First-principles data

We ran r2SCAN+rVV10 on monoclinic MgCd2Te3 (space group Cc) and found that its calculated density is 5.11 g/cc, its energy above the convex hull of competing phases is 1 meV per atom and its atomization energy per atom is 2.67 eV per atom. We ran r2SCAN+rVV10 on orthorhombic BiSc7S5 (space group Cmcm) and found that its calculated density is 4.57 g/cc, its energy above the convex hull of competing phases is 17 meV per atom, its atomization energy per atom is 5.45 eV per atom and its density of states at the Fermi level is 0.64 per eV per atom. We ran r2SCAN+U on tetragonal LiNiNbO4 (space group P4322) and found that its calculated density is 4.78 g/cc and its energy above the convex hull of competing phases is 44 meV per atom. When monoclinic Cu15Mg8NiO32 (space group C2/m) is calculated with r2SCAN+U, the calculated density is 4.62 g/cc. We ran r²SCAN on orthorhombic AgIn5S8 (space group Pmma) and found that its calculated density is 4.82 g/cc, its energy above the convex hull of competing phases is -22 meV per atom and its atomization energy per atom is 3.47 eV per atom. Measurements on AgIn5S8 (spinel, Fd-3m) find a density of 4.85 g/cm³ (experimental, not X-ray). When Y6Bi17IrO36 (space group P1) is calculated with r²SCAN, the calculated density is 7.83 g/cc, the energy above the convex hull of competing phases is 103 meV per atom and the atomization energy per atom is 4.71 eV per atom. When Zr15IrSi16 (space group C2) is calculated with r²SCAN, the calculated density is 5.99 g/cc, the energy above the convex hull of competing phases is 81 meV per atom, the atomization energy per atom is 6.11 eV per atom and the density of states at the Fermi level is 0.36 per eV per atom. When MgV2Ru3 (space group P-3m1) is calculated with r²SCAN, the calculated density is 8.74 g/cc, the energy above the convex hull of competing phases is 32 meV per atom, the atomization energy per atom is 5.32 eV per atom and the density of states at the Fermi level is 0.20 per eV per atom. When orthorhombic Li2CdGeS4 (space group Pmn21) is calculated with r²SCAN, the calculated density is 3.18 g/cc, the energy above the convex hull of competing phases is -10 meV per atom and the atomization energy per atom is 3.49 eV per atom. When monoclinic KHo(CO3)2 (space group C2/c) is calculated with r²SCAN, the calculated density is 4.19 g/cc and the energy above the convex hull of competing phases is -49 meV per atom. When hexagonal ThCl2 (thorium dichloride) (space group P63/mmc) is calculated with r2SCAN+rVV10, the calculated density is 6.14 g/cc, the energy above the convex hull of competing phases is 69 meV per atom and the atomization energy per atom is 5.08 eV per atom. We ran r²SCAN on Nb36PdSi23 (space group Pmm2) (no spin) and found that its calculated density is 7.11 g/cc, its atomization energy per atom is 6.41 eV per atom and its density of states at the Fermi level is 0.551 per eV per atom.